Calculated properties

RuO2Br⁻(g) → RuO2(g) + Br⁻(g) by ωB97M-V//ωB97X-D3(BJ) (remark: not checked against measurements) => dissociation energy at 0 K 2.74 eV
removal of one neutral fluorine atom from gaseous InFBr⁻ to leave InBr⁻ by ωB97M-V//ωB97X-D3(BJ) (remark: not checked against measurements) => dissociation energy at 0 K 5.49 eV
gas-phase dissociation CuCp(N2)⁻ → Cu(N2) + Cp⁻ by ωB97M-V//ωB97X-D3(BJ) (remark: not checked against measurements; the ion is at best metastable; a ligand is only loosely held, with no true bond) => dissociation energy at 0 K 1.41 eV
the gas-phase dissociation ReO2Cl3⁺ → ReO2Cl2⁺ + Cl by ωB97M-V//ωB97X-D3(BJ) (remark: not checked against measurements) => dissociation energy at 0 K 0.38 eV